DFT results

an O vacancy near the interface of SiO2 on Si0.75Ge0.25(001) strained to Si, 1.8 Å into the amorphous SiO2 from interface 1, at a site bonded to 2 Si
functional: TASK
remark: one site in one model; shallow levels aren't counted
defect charge q stable over the whole Si0.75Ge0.25 bandgap: 0.00 e

Si dangling bond (backed by two Ge and one Si) with Sb in place of the Si near the interface of HfO2/SiO2 on Si0.75Ge0.25(001) strained to Si, 0.6 Å into the Si0.75Ge0.25 from interface 4, the lower (001) face of Si0.75Ge0.25 against SiO2
functional: HSE06 hybrid DFT
remark: one site in one model; shallow levels aren't counted
defect charge q stable over the whole Si0.75Ge0.25 bandgap: 0.00 e